First-principles data

cubic Mg3P (Pm-3m)
functional: r2SCAN
compression modulus: 54 GPa

Sn2CGe (R3m), +2% uniaxial strain along [1-100], other dimensions held
functional: r2SCAN
density of states within about 0.2 eV of the Fermi energy: 0.156 states/eV per atom
average vF: 4.330 10⁵ m/s

trigonal Zn6SeS2Te3 (P31m), biaxial ε∥ = -0.8%, (0001) plane
functional: HSE06@PBE
calculated VBM–CBM gap: 1.18 eV

tetragonal PtFe6Mn (P4/mmm)
functional: PET-OMat-S (machine-learned potential)
Voigt–Reuss–Hill shear modulus: 52.61 GPa
VRH-averaged elastic modulus E: 131.9 GPa
C11: 184.5 GPa
C12: 8.39 GPa
C13: 79.55 GPa
C33: 101.2 GPa

cubic TiBaO3 (Pm-3m)
functional: WC
remark: doubtful
mh* (harmonic average over directions): 1.156 mₑ

Pt2Bi (P4/nmm)
functional: r²SCAN+rVV10
density of states within about 0.2 eV of the Fermi energy: 0.454 states/eV per atom

rhombohedral ZnAg (R-3m)
functional: PBEsol
remark: doubtful
average vF: 12.01 10⁵ m/s

monoclinic SiZr2TiO8 (C2/m)
functional: r2SCAN
electron effective mass m*: 1.08 mₑ

zinc-blende SiGe
functional: LDA
Voigt–Reuss–Hill shear modulus: 58.59 GPa
VRH-averaged elastic modulus E: 143.1 GPa
relative energy E_rel (reference: P3m1 structure): 3.36 meV/atom
polycrystalline Poisson's ratio ν (Hill average): 0.221
empirical Vickers hardness estimate: 8.847 GPa

Ba2HfZrO6 (P4/mmm), -1.6% biaxial strain in the (110) plane
functional: PBEsol
calculated Eg^dir: 3.362 eV

CuAu-I ordered InGaAs2 (P-4m2)
functional: HSE06
calculated VBM–CBM gap: 0.89 eV
experiment: Ga0.5In0.5As (alloy, F-43m): band gap = 0.72 eV (polycrystal, 300 K, direct, n = 5e16 to 2.5e18 cm-3, photoconductivity)

monoclinic CuSbS2O8 (Pm), -2.4% equibiaxial strain in (001), other strain components zero
functional: PBEsol
energy relative to the unstrained structure: 7.089 meV/atom
average in-plane stress (tensile positive): -3.261 GPa

rhombohedral TaBiSn2O6 (R-3)
functional: PBEsol
minimum optical phonon frequency ω_min at the Γ point (imaginary modes negative): 46.70 cm⁻¹

hexagonal SnSc2CdO6 (P-6m2)
functional: SevenNet-l3i5 (machine-learned potential)
C44: 46.81 GPa
polycrystalline Poisson's ratio ν (Hill average): 0.394
aggregate compressional wave velocity VP: 5.683 km/s
vt (polycrystal): 2.376 km/s
elastic-constant Debye temperature TD: 335.1 K

rhombohedral ZnHgSeTe (R3m)
functional: PBE
remark: without LO-TO splitting
highest optical phonon frequency at Γ: 204 cm⁻¹

orthorhombic MoHfGe2 (Pmmn), using the HfTiGe2 cell parameters
functional: revPBE
calculated VBM–CBM gap: 0.00 eV

cubic SnSi3C4 (P-43m), +1% strain applied along the [111] axis
functional: PBEsol
minimum optical phonon frequency ω_min at the Γ point (imaginary modes negative): 216.9 cm⁻¹

FeCo9 (P-6m2), +4.5% uniaxial strain along [1-100]
functional: MEAM (force field)
energy relative to the unstrained structure: 14.96 meV/atom
uniaxial stress σ (positive in tension): 9.374 GPa

Na2VCS (P-6m2)
functional: PBEsol
average volume per atom: 19.1 Å3/atom

tetragonal Pb5STe4 (I4/mmm), +2% equibiaxial strain in (001), other strain components zero
functional: r2SCAN
mh* (harmonic average over directions): 0.132 mₑ

monoclinic SbTaCl8 (P2/m)
functional: PBE+D3(BJ)
theoretical density: 3.614 g/cm3
mean distance to the closest neighbouring atom: 2.400 angstrom
cell parameter a: 5.886 angstrom
unit-cell edge length b: 7.236 angstrom
c-axis length: 6.336 angstrom
conventional unit cell angle β: 93.16 deg

hexagonal Pt9Fe (P-6m2)
functional: PBEsol
density of states within about 0.2 eV of the Fermi energy: 1.510 states/eV per atom
spin polarisation in the vicinity of the Fermi level: -0.58 %
largest local magnetic moment (spin contribution): 2.934 μ_B

cubic Sn5C3 (P-43m)
functional: PET-MAD-S 1.6 (machine-learned potential)
compression modulus: 88 GPa

BaSrCoO3 (C2/c)
functional: PBE+U
cell parameter a: 5.754 angstrom
unit-cell edge length b: 11.27 angstrom
c-axis length: 12.28 angstrom
conventional unit cell angle β: 92.70 deg

monoclinic Sn2Ge2SeTe3 (Cm), +1.5% strain applied along the [001] axis
functional: PBEsol
remark: doubtful: the gap is so narrow that the bands may be crossed or inverted
calculated VBM–CBM gap: 0.09 eV

trigonal SnSi5 (P3m1)
functional: GFN1-xTB (tight binding)
remark: without LO-TO splitting
highest optical phonon frequency at Γ: 467 cm⁻¹

monoclinic SnSi2O6 (C2), +1.5% equibiaxial strain in (001), other strain components zero
functional: rigid-ion Morse (force field)
energy relative to the unstrained structure: 1.195 meV/atom
average in-plane stress (tensile positive): 0.900 GPa

cubic AlZn (Fd-3m), using the LiAl cell parameters
functional: PBEsol
mean distance to the closest neighbouring atom: 2.737 angstrom
average of the 8 shortest interatomic distances from the Zn site: 2.737 angstrom

Ga2TeSe, sheet, uniaxially strained by +2% along a shortest lattice vector
functional: PBEsol
minimum optical phonon frequency ω_min at the Γ point (imaginary modes negative): 47.44 cm⁻¹

orthorhombic NiPdCoRu (Pmmm), using the FeCoPdNi cell parameters
functional: PBE+D2
density of states within about 0.2 eV of the Fermi energy: 1.413 states/eV per atom
average vF: 2.654 10⁵ m/s
spin polarisation in the vicinity of the Fermi level: -16.87 %
largest local magnetic moment (spin contribution): 1.771 μ_B

hexagonal TaSe2 (P63/mmc), biaxial ε∥ = +1.5%, (0001) plane
functional: LDA
calculated VBM–CBM gap: 0.00 eV
experiment: unstrained TaSe2 (2H, P63/mmc): band gap = 0 eV (a metal, no gap)

TaNbP2 (Imm2), -0.5% uniaxial strain along [100]
functional: r2SCAN
calculated VBM–CBM gap: 0.00 eV